HISS gives In8C4S2TeSe (space group Imm2) a computed VBM–CBM gap of 0.00 eV. GGA-PBEsol gives Pt2Al3 (space group P6_3/mmc, No. 194) (external pressure of 3 GPa) a computed VBM–CBM gap of 0.00 eV. HSE06 predicts that Hg3GeO4 (space group P1, No. 1) has a computed VBM–CBM gap of 2.87 eV. M08-HX predicts that SnSc6Te10 (space group R-3m, No. 166) (+3% (0001) biaxial strain) has a computed VBM–CBM gap of 2.94 eV.